{"formula": "Na2ZnSnSe4", "sg": "#121", "case": "I-42m configuration, 33% heteroatomic pairs", "xc": "HSE", "energy relative to the I-42m ordering with 100% unlike pairs [meV/atom]": 62.53}
{"formula": "K2CdSiTe4", "sg": "#121", "case": "I-42m configuration, 33% heteroatomic pairs", "xc": "PET-MAD-S 1.6 (machine-learned potential)", "energy relative to the I-42m ordering with 100% unlike pairs [meV/atom]": 75.28}